hybrid DFT (HSE06) predicts that TaWGe2Si2 in P4/mmm has a density of states within about 0.4 eV of the Fermi level of 0.191 states/eV per atom. DFT (r2SCAN) predicts that Hg$_2$Al$_3$GaSe$_4$ in Cm has a bulk modulus of 20 GPa.